{"compound": "K₂NiS₄V", "space_group": "#70", "method": "r²SCAN+rVV10", "hole mass along the a-axis [m₀]": 2.4, "m*h,b [m₀]": 13}
{"compound": "ErLu₂N₃", "space_group": "#164", "method": "r²SCAN", "valence-band hole effective mass within the ab plane [m₀]": 0.46, "hole effective mass along the c axis [m₀]": 0.47}
{"compound": "Ag₂BaSeSiTe₃", "space_group": "#1", "method": "r²SCAN+rVV10", "hole effective mass at 26° from [111] [m₀]": 0.24, "hole effective mass at 2° from [1−11] [m₀]": 0.31, "hole effective mass at 21° from [10−1] [m₀]": 0.51}
{"compound": "Ag₂F₆NiSr", "space_group": "#14", "method": "r²SCAN+U", "m*h,b [m₀]": 7.5, "hole effective mass at 9° from the a axis [m₀]": 12}
{"compound": "F₆FrInNi", "space_group": "#74", "method": "r²SCAN+U", "hole mass along the a-axis [m₀]": 1.8}
{"compound": "ErH₃O₁₂S₃-II", "method": "r²SCAN", "hole effective mass at 6° from the a axis [m₀]": 19, "m*h,b [m₀]": 32}
{"compound": "BaCu(PO4)Cl", "space_group": "P212121", "method": "r²SCAN", "hole mass along the a-axis [m₀]": 4.3, "hole effective mass along the c axis [m₀]": 9.0, "m*h,b [m₀]": 9.5}
{"compound": "RbCr(SeO4)2", "space_group": "P-3", "method": "r²SCAN", "valence-band hole effective mass within the ab plane [m₀]": 14}